Computed values

[r2SCAN+rVV10] Pm-3n Nb3Ge(100) on Pnna GeAsSe(001) (remark: this method failed a lab check: work of separation): work of separation = 2.77 J/m²